DFT results

crystal; case; method; remark; result
SiMe4 adsorbed on α-cristobalite SiO2(101) with 4.9 single silanols per nm²; undissociated, 0.61 molecules/nm²; rev-vdW-DF2//r2SCAN+rVV10; the same calculation in r2SCAN+rVV10 missed its lab check; adsorption energy, defined as E(adsorbate/surface) − E(surface) − E(free adsorbate) -0.37 eV
Ti(NMe2)4 adsorbed on β-Si3N4(0001) with 6.0 F and 6.0 NH per nm²; undissociated, 0.67 molecules/nm²; HSE06-D3//r2SCAN+rVV10; not checked against measurements; adsorption energy, defined as E(adsorbate/surface) − E(surface) − E(free adsorbate) -0.72 eV
N2-adsorbed hydroxylated α-Al2O3 (0001) surface, 15.3 bridging OH groups/nm²; undissociated, 0.73 molecules/nm²; ωB97M-V//r2SCAN+rVV10; not checked against measurements; adsorption energy, defined as E(adsorbate/surface) − E(surface) − E(free adsorbate) -0.15 eV
2,2,6,6-tetramethyl-3,5-heptanedione (enol) adsorbed on Ru(0001), with a full layer of H in fcc hollows; undissociated, 0.63 molecules/nm²; r2SCAN+rVV10; not checked against measurements; adsorption energy, defined as E(adsorbate/surface) − E(surface) − E(free adsorbate) -0.80 eV
H2S adsorption on Si(100)-2×1 with a single Cl on each atom of every dimer; undissociated, 0.85 molecules/nm²; ωB97M-V//r2SCAN+rVV10; not checked against measurements; adsorption energy, defined as E(adsorbate/surface) − E(surface) − E(free adsorbate) -0.17 eV
AlMe2Cl adsorbed on hydroxylated tetragonal SrTiO3(001), SrO-ended, with 3.3 OH that bridge two Sr and 3.3 lattice OH per nm²; undissociated, 0.83 molecules/nm²; rev-vdW-DF2//r2SCAN+rVV10; "not checked against measurements; partly dissociated, with a bond stretched by over 18%; the real surface's reconstruction is left out; counts from the monomer, though the vapour can be largely dimers; the surface is metastable, as it has a lower form"; adsorption energy, defined as E(adsorbate/surface) − E(surface) − E(free adsorbate) -2.70 eV
iPrOH adsorbed on hydroxylated monoclinic HfO2(-111), with 2.3 terminal OH and 2.3 bridging OH per nm²; undissociated, 0.76 molecules/nm²; ωB97M-V//r2SCAN+rVV10; not checked against measurements; adsorption energy, defined as E(adsorbate/surface) − E(surface) − E(free adsorbate) -1.57 eV
NH3 on F/Mo(110) at an F precoverage of 10.7 atoms/nm²; lateral cell area: 1.12 nm²; r2SCAN+rVV10//rev-vdW-DF2; "the same calculation in rev-vdW-DF2 missed its lab check on clean surfaces; the layer has a lower arrangement that the search missed"; "energy of adsorption (negative = exothermic) -1.34 eV; coverage-induced change in adsorption energy from the clean surface (positive if weaker) -0.13 eV"
adsorbed Al(CH3)BrCl on Al-terminated Al3Ta(110); -; rev-vdW-DF2; this method missed its lab check; "energy of adsorption (negative = exothermic) -2.05 eV; ΔEf (vs. Al(s), HBr(g), CH4(g), HCl(g), H2(g)) -3.57 eV"
SiH3Cl* on Ni/Si-terminated NiSi(111) with Si* preadsorbed at 2.6 nm⁻²; lateral cell area: 1.16 nm²; optB88-vdW//rev-vdW-DF2; the same calculation in rev-vdW-DF2 missed its lab check on clean surfaces; "energy of adsorption (negative = exothermic) -0.41 eV; coverage-induced change in adsorption energy from the clean surface (positive if weaker) 0.00 eV"
H2 adsorbed on Ir(111) precovered with 15.5 Zn per nm²; 1.03 nm² cell; rev-vdW-DF2; this method missed its lab check on clean surfaces; "energy of adsorption (negative = exothermic) -0.03 eV; coverage-induced change in adsorption energy from the clean surface (positive if weaker) 0.01 eV"
MeSH adsorbed on bare TiN(100); coverage 0.86 per nm², intact; rev-vdW-DF2; the same calculation in r2SCAN+rVV10 missed its lab check; adsorption energy, defined as E(adsorbate/surface) − E(surface) − E(free adsorbate) -0.72 eV
SiH2I2 adsorption on Ge(100)-2×1 with a single Cl on each atom of every dimer; undissociated, 0.78 molecules/nm²; rev-vdW-DF2//r2SCAN+rVV10; "not checked against measurements; at best metastable, as a reacted form is lower in r2SCAN+rVV10"; adsorption energy, defined as E(adsorbate/surface) − E(surface) − E(free adsorbate) -0.29 eV